DFT results

indium monophosphide (InP), Si_In center, charge state +1 | hybrid DFT (HSE06) | d_Si–P (4 nearest P) 2.31 Å | stretching force constant between silicon and each of its 4 nearest phosphorus atoms 6.0 eV/Å²